DFT results

Calculations on CaPb4Te2Se3 in Cm with SG4 (remark: doubtful) yield an electron effective mass m* of 0.19 m₀. With AM05, we obtain for BaAlGaSe4 in Ama2 an electron effective mass m* of 0.45 m₀.